Calculated properties

trigonal Ta2Zr2CN (P3m1, no. 156) / GGA-PBEsol / electron-phonon resistivity at 300 K 70.8 μΩ cm